Relaxed structures from a DFT study of the gas-phase ligand exchange Rh(EtCp)(cod) + Al(CH3)3 → Rh(CH3)(cod) + Al(EtCp)(CH3)2; cod: 1,5-cyclooctadiene

They can include metastable forms and fragments. Learned potentials proposed many of the starting structures.

The reactants' complex (1 Al, 18 C, 30 H and 1 Rh atoms, singlet), relaxed in ωB97X-D3(BJ):
50
pbc="F F F"
Rh 0.032 0.24 -1.181
C -1.69 1.279 2.112
H -2.178 2.059 2.715
H -2.227 1.191 1.154
H -1.801 0.327 2.652
C -0.218 1.613 1.882
H 0.309 1.669 2.851
H -0.118 2.612 1.425
C 0.509 0.625 1.014
C 0.23 -0.765 0.866
H -0.645 -1.288 1.253
C 1.174 -1.297 -0.101
H 1.225 -2.337 -0.418
C 2.11 -0.276 -0.426
H 2.991 -0.384 -1.057
C 1.662 0.916 0.205
H 2.147 1.891 0.151
C -0.346 -0.679 -3.046
H 0.385 -1.483 -3.181
C -1.41 -0.936 -2.148
H -1.418 -1.925 -1.672
C -2.761 -0.245 -2.176
H -3.276 -0.5 -1.236
H -3.39 -0.648 -2.993
C -2.629 1.282 -2.274
H -3.492 1.76 -1.786
H -2.659 1.615 -3.323
C -1.342 1.776 -1.617
H -1.481 2.386 -0.718
C -0.135 1.982 -2.331
H 0.549 2.738 -1.927
C 0.061 1.699 -3.809
H 1.143 1.751 -4.011
H -0.407 2.491 -4.423
C -0.454 0.308 -4.205
H -1.498 0.357 -4.549
H 0.124 -0.073 -5.061
Al 1.471 -1.522 2.873
C 0.029 -1.216 4.183
H 0.338 -1.677 5.14
H -0.178 -0.156 4.402
H -0.925 -1.697 3.906
C 1.714 -3.396 2.314
H 2.509 -3.525 1.561
H 0.79 -3.843 1.906
H 1.997 -4.012 3.188
C 3.042 -0.346 2.949
H 3.687 -0.421 2.059
H 2.786 0.718 3.088
H 3.662 -0.638 3.818

An intermediate (1 Al, 18 C, 30 H and 1 Rh atoms, singlet), relaxed in ωB97X-D3(BJ):
50
pbc="F F F"
Rh 0.125 0.74 -0.033
C 0.71 -4.074 2.891
H 1.501 -4.498 3.529
H -0.258 -4.467 3.243
H 0.87 -4.449 1.867
C 0.731 -2.547 2.931
H 1.714 -2.189 2.574
H 0.653 -2.202 3.977
C -0.356 -1.892 2.114
C -0.628 -0.499 2.096
H -0.182 0.229 2.778
C -1.62 -0.229 1.118
H -2.293 0.628 1.112
C -1.969 -1.509 0.511
H -2.924 -1.692 0.005
C -1.206 -2.506 1.188
H -1.232 -3.571 0.953
C -0.266 2.531 1.054
H -0.814 2.244 1.959
C -0.992 2.581 -0.14
H -2.046 2.292 -0.095
C -0.616 3.446 -1.333
H -0.096 4.348 -0.978
H -1.539 3.803 -1.816
C 0.236 2.684 -2.359
H 0.878 3.38 -2.93
H -0.425 2.199 -3.09
C 1.085 1.605 -1.724
H 1.352 0.787 -2.4
C 1.896 1.789 -0.593
H 2.727 1.089 -0.458
C 2.035 3.115 0.141
H 1.901 3.944 -0.57
H 3.064 3.209 0.521
C 1.049 3.237 1.315
H 0.875 4.298 1.572
H 1.497 2.774 2.209
Al -0.824 -1.392 -1.308
C 1.152 -1.128 -0.51
H 1.788 -1.175 -1.409
H 1.777 -0.754 0.32
H 0.933 -2.158 -0.18
C -0.643 -3.188 -2.101
H -0.137 -3.931 -1.462
H -0.08 -3.143 -3.052
H -1.638 -3.597 -2.354
C -1.784 -0.2 -2.561
H -2.676 -0.744 -2.924
H -1.174 0.022 -3.455
H -2.13 0.759 -2.146
